compound; space group; case; functional; remark; result
amorphous TiO2 with 4.1×10¹⁴ OH/cm²; -; reaction HfCpCl3 → Hf(C5H5)Cl2* + Cl* (HfCpCl3 = trichloro(cyclopentadienyl)hafnium), surface cell area 1.46 nm²; r2SCAN+rVV10; "one patch of a glass that a learned potential made; the saddle may be that of another motion"; "Hf-O distance at the transition state (a bond that the reaction forms) 2.16 Å; Cl-Ti distance at the transition state (a bond that the reaction forms) 2.38 Å; Hf-Cl distance at the transition state (a bond that the reaction breaks) 3.55 Å; lower bound on the transition state's imaginary frequency 20 cm-1"
HO2⁻ oxidation of the germanium–hydrogen bond of GeH(GeH3)2-H, a cluster representing germanium, in aqueous medium; -; 3 additional explicit water molecules, 1 M etchant, single-step oxidation; ωB97M-V/SMD//B3LYP-D4; "this method missed its lab check; B3LYP-D4 and ωB97M-V disagree, so the saddle may be misplaced; probably too high, as this functional overestimates saddles with a long O-O bond; ωB97M-V's barriers for Ge and SiGe are far above those from measured etch rates"; "Gibbs energy barrier at 25 °C (largest rise from the reactants or any minimum reached first) 133.5 kJ/mol; log10 of the Eyring rate per bond in s⁻¹ (25 °C, 1 mol/L of etchant) -10.6; log10 of the second-order Eyring rate constant per bond in L mol⁻¹ s⁻¹ (25 °C, dilute limit) -10.6"
the reaction Ta((CH3)3CN)(N(CH3)2)2* → Ta((CH3)3CN)(N(CH3)2)* + N(CH3)2* on Si-terminated TaSi2(10-12); -; -; optB88-vdW//rev-vdW-DF2; this method puts whole depositions too far uphill; reaction energy (each species adsorbed separately) -0.63 eV
amorphous Si2N2O with 1.7 NH2, 3.4 OH and 3.4 NH per nm²; -; reaction O-H* + GeH4 → O-GeH3* + H2, 1.18 nm² cell; HSE06-D3(BJ)//r2SCAN+rVV10; "not checked against measurements; its edge-sharing tetrahedra may be unusually reactive; one patch of a glass that a learned potential made; the slab has a lower form"; "reaction energy (from the separated reactants to the adsorbed products) -0.24 eV; reaction energy (from the separated reactants to the separated products) -0.16 eV; desorption energy of the gaseous product 0.08 eV"
amorphous Si3N4 surface with 4.3 NH2 and 4.3 NH groups per nm²; -; O atom (bonded to O, and to N of the surface) of intact adsorbed O3, at a coverage of 0.86/nm²; r2SCAN ΔSCF on r2SCAN+rVV10 geometries; "not checked against measurements; one small patch, and a learned potential made the glass; the surface is metastable, as it has a lower form; at best metastable, as a reacted form is lower; less sure, as electrons probably drifted into a level that the hole pulls down"; "core-level O 1s binding-energy shift (relative to O bonded to O in gaseous O3) -4.45 eV; final-state (screening) part of the O 1s shift (relative to O bonded to O in gaseous O3) -3.12 eV"
Au; Fm-3m; Mo on Au's site; r2SCAN; the same calculation in PBEsol missed its lab check; "relaxation volume 0.3 Å³; slope of the formation energy with tensile biaxial strain in the (111) plane -2 meV/%; slope of the formation energy with tensile strain under uniaxial stress along [100] 0 meV/%"
gas-phase oxidative addition Ir(C2H4)Cp + H2O → IrH(C2H4)Cp(OH); -; -; transition-state theory with Eckart tunneling on PW6B95-D3(BJ)//ωB97X-D3(BJ); "the same calculation in ωB97M-V missed its lab check on rates; may be far slower at low pressure"; "log10 of the rate constant in cm³ molecule⁻¹ s⁻¹ (100 °C, high-pressure limit) -15.7; log10 of the rate constant in cm³ molecule⁻¹ s⁻¹ (200 °C, high-pressure limit) -15.3; log10 of the rate constant in cm³ molecule⁻¹ s⁻¹ (300 °C, high-pressure limit) -15.0; log10 of the rate constant in cm³ molecule⁻¹ s⁻¹ (400 °C, high-pressure limit) -14.8"
N on O's site in amorphous In-Ga-Zn oxide (In:Ga:Zn = 3:1:2); -; at an O site originally bonded to Ga at 1.85 Å, Zn at 2.02 Å, Zn at 2.05 Å, In at 2.11 Å; DD-PBE0; "a learned potential made the glass; not checked against measurements, and a related check on crystals missed; a single hole may be bound too weakly; one site in one model"; "transition level below conduction band (0/-1) 1.08 eV; transition level above valence band (0/-1) 1.85 eV"
aqueous reaction of OH⁻ and N(CH3)4⁺ with Si(NHSiH3)2F-NHSiH3 (a model cluster for Si3N4) that breaks the Si–N bond; -; associative mechanism, 3 additional explicit waters, preformed etchant complex at 1 mol/L; ωB97M-V/SMD//B3LYP-D4; "this method missed its lab check; in ωB97M-V/SMD it lies below a neighboring minimum, so is no barrier from that side"; Gibbs energy of the second transition state relative to the separated reactants (H transfer, 25 °C) 9.2 kJ/mol
gaseous SiCl2BrI; -; name: bromodichloroiodosilane; CCSD(T)//ωB97X-D3(BJ); -; "vertical ionization energy 10.10 eV; adiabatic ionization energy 9.84 eV"
amorphous In-Zn oxide (In:Zn = 2:1); -; "O atom (neighbours In at 2.07 Å (which has 3 O), In at 2.09 Å (4 O), In at 2.20 Å (6 O); 2.14 Å from the defect) at an O vacancy (charge +1; the missing O was bonded to 2 In and 2 Zn; nearest metals In at 1.8 Å, Zn at 2.3 Å, Zn at 2.6 Å, In at 2.6 Å and Zn at 3.3 Å)"; LAK on r2SCAN geometries; "not checked against measurements; a learned potential made the glass; it may ionize in a larger cell; this form is never the stable one in HSE06"; "isotropic ¹⁷O hyperfine coupling -68.0 MHz; principal ¹⁷O hyperfine value (smallest in size) -53.0 MHz; principal ¹⁷O hyperfine value (middle in size) -54.0 MHz; principal ¹⁷O hyperfine value (largest in size) -98.0 MHz"
H-passivated Al0.25Ga0.75N(0001) (2×2) surface with N adatoms; -; "reaction Mg(C5H5)2(g) + H* → MgC5H5* + C5H6(g) (exchange with a surface group; the molecule's C atom bonds to the surface group's H atom, and the rest of the molecule stays on the surface) at a surface N adatom, 1.04 nm² supercell"; HSE06-D3(BJ)//r2SCAN+rVV10; "not checked against measurements; a higher saddle may lie on the way; one random arrangement of the alloy; the saddle covers only a later part of the step"; "activation barrier (from the start of the path) 1.47 eV; transition-state energy (relative to the separated reactants) 0.34 eV; reverse barrier (from the adsorbed products) 0.58 eV; overall barrier (largest rise from any state to a later one, desorption included) 1.67 eV"
amorphous In-Ga-Zn-O (In:Ga:Zn = 1:3:6); -; Zn atom (bonded to 4 O at 1.93 to 2.02 Å), non-defective cell, melt-quench realization 4; LAK on r2SCAN geometries; "such values missed their lab check; a learned potential made the glass"; quadrupole coupling C_Q of ⁶⁷Zn 20.3 MHz
the reaction Rh(C2H4)2(acac)* + O* → Rh(C2H4)2* + CH3C(O)2CHC(CH3)O* on Rh(211); -; acac: acetylacetonate; harmonic transition-state theory on optB88-vdW//rev-vdW-DF2; "the same calculation in rev-vdW-DF2 missed its lab check on barriers; only an estimate, as no saddle converged"; "log10 of the forward rate constant in s⁻¹ (200 °C, per site at unit coverages) 6.5; log10 of the forward rate constant in s⁻¹ (300 °C, per site at unit coverages) 7.8; log10 of the forward rate constant in s⁻¹ (400 °C, per site at unit coverages) 8.7"
3-layer stack of WSi2N4 in AbBcBbA CaAbAaC AcCbCcA stacking; -; atomic planes listed from the bottom, A/B/C for anions and a/b/c for cations; rev-vdW-DF2 with spin-orbit coupling; not checked against measurements; "mean electrostatic potential at layer 2's atoms minus layer 1's (from the bottom) -130.8 mV; mean electrostatic potential at layer 3's atoms minus layer 2's (from the bottom) -4.1 mV"
gas-phase dissociation PHEt⁺ (rearranged) → PH⁺ + C2H5; -; -; ωB97M-V//ωB97X-D3(BJ); not checked against measurements; dissociation energy at 0 K 4.95 eV
α-alumina; -; Sc_Al-V_Al pair, lowest-energy structure on the migration pathway; r2SCAN; "a rival form or path lies close; not checked against measurements"; "lowest principal value of the elastic dipole (positive if it expands the crystal) (charge -3, Fermi level at the valence band top) 2.6 eV; middle principal value of the elastic dipole (positive if it expands the crystal) (charge -3, Fermi level at the valence band top) 32.0 eV; highest principal value of the elastic dipole (positive if it expands the crystal) (charge -3, Fermi level at the valence band top) 32.0 eV"
amorphous InGaZnO4 with 6.9 OH per nm²; -; "C atom (in C2H6GaO; bonded to 3 H and C) of the adsorbed product of the step O-GaEt2* + H2O → O-GaEt(OH)* + C2H6 (earlier: GaEt3 binds at O-H and loses Et as C2H6), coverage 0.86 per nm²"; r2SCAN ΔSCF on r2SCAN+rVV10 geometries; "its lab check passed, but had no case like this; one small patch, and a learned potential made the glass; the surface is metastable, as it has a lower form; the product may have lower forms"; core-level C 1s binding energy (from the vacuum level of the adsorbate-free surface, calibrated to one measured line) 290.10 eV
amorphous In-Ga-Zn-O (In:Ga:Zn = 2:1:1); -; "O atom (of a hydroxyl; neighbours In at 2.24 Å (which has 5 O), In at 2.29 Å (6 O), In at 2.31 Å (5 O); H at 0.986 Å; 0.99 Å from the defect) at an O vacancy holding two H (charge +2; as one H on metal and a hydroxyl; the missing O was bonded to 1 In, 1 Ga and 1 Zn; nearest metals Ga at 1.8 Å, Zn at 2.1 Å, In at 2.1 Å, Ga at 3.0 Å and Zn at 3.6 Å)"; LAK on r2SCAN geometries; "such values missed their lab check; a learned potential made the glass; includes a lasting rearrangement of the glass"; "quadrupole coupling C_Q of ¹⁷O -4.94 MHz; field-gradient asymmetry η 0.45"
tetragonal dimolybdenum nitride; -; after r2SCAN structural relaxation; r2SCAN + spin-orbit coupling; the lattice has imaginary phonons at 295 K in one or more functionals; "product ρλ of resistivity and mean free path (constant mean free path, along a) 7.93 ×10⁻¹⁶ Ω m²; product ρλ of resistivity and mean free path (constant mean free path, along c) 9.00 ×10⁻¹⁶ Ω m²; product ρλ of resistivity and mean free path (constant mean free path, from the conductivity's mean over directions) 8.26 ×10⁻¹⁶ Ω m²"
amorphous In-Ga-Zn-O (In:Ga:Zn = 1:2:1); -; "O atom (bonded to 1 In, 2 Ga and 1 Zn; 2.91 Å from the defect) at an O vacancy holding one H (charge +1; as H on metal; the missing O was bonded to 3 Ga; nearest metals Ga at 1.7 Å, Ga at 2.7 Å, Zn at 3.2 Å, Ga at 3.3 Å and Zn at 3.5 Å)"; r2SCAN; "not checked against measurements; a learned potential made the glass; without the cell's charged background, about 0.2 eV higher per unit of positive charge; with the core hole its sign may differ"; "initial-state O 1s binding-energy shift (relative to its element's mean in the defect-free film) 0.60 eV; initial-state O 1s binding-energy shift (relative to the same atom without the defect) -0.11 eV"
amorphous indium-gallium oxide (1:5 In:Ga); -; O atom (bonded to 1 In and 2 Ga at 1.83 to 2.18 Å), non-defective cell, melt-quench realization 2; r2SCAN; "such values missed their lab check; a learned potential made the glass"; "quadrupole coupling C_Q of ¹⁷O 6.13 MHz; field-gradient asymmetry η 0.09"
α-cristobalite SiO2(101) with 4.9 single silanols per nm²; -; "C atom (in C8H13HfO; bonded to H, 2 C and Hf; one of 4 alike) of the adsorbed product of the step O-H* + Hf(MeCp)2Me(OMe) → O-Hf(MeCp)Me(OMe)* + MeCpH, coverage 0.61 per nm²"; r2SCAN+rVV10; the product may have lower forms; "bond length C-H 1.08 Å; shortest bond length C-C 1.41 Å; longest bond length C-C 1.42 Å; bond length C-Hf 2.48 Å; height above the adsorbate-free surface's top heavy atom 2.0 Å"
Ga2O3 (amorphous); -; "Ga atom (bonded to 4 O; 3.93 Å from the defect) at an O vacancy holding one H (charge -1; as H on metal; the missing O was bonded to 4 Ga; nearest metals Ga at 1.9 Å, Ga at 2.1 Å, Ga at 2.2 Å, Ga at 2.3 Å and Ga at 3.2 Å)"; LAK on r2SCAN geometries; "such values missed their lab check; a learned potential made the glass; metals trap two of the electrons, and in HSE06 such forms are almost never as stable as charge +1"; quadrupole coupling C_Q of ⁷¹Ga 12.4 MHz